Formula	Space group	System	Functional	Remark	Result
HfNb2N3	P2/m	-	r2SCAN	-	volume 11 Å³ per atom
ordered Ga1.5Al1.5Sb1.5As0.5Bi	Cm	-	PBE	-	lattice constant a 7.599 Å; lattice constant b 13.18 Å; lattice constant c 7.601 Å; density 5.313 g/cm³; mean distance to the nearest neighbour 2.625 Å; β of the conventional cell 109.4 °
Ti2SnO6	C2	+2% biaxial strain in the (001) plane, other dimensions held	r2SCAN	-	computed band gap 4.2 eV
RuPd	R-3m	-	PBEsol	doubtful: it includes the strain energy of another functional's geometry	energy relative to the P4/mmm structure -44.69 meV/atom